Task: estimate the r2SCAN meta-GGA result for Cu₆Sr₂Ge₂P₃ [No. 139].
Answer: absorption cross section per unit volume of a small sphere in water from 400 to 700 nm 15 μm²/μm³ and absorption cross section per unit volume of a small sphere in water from 700 to 1350 nm 12 μm²/μm³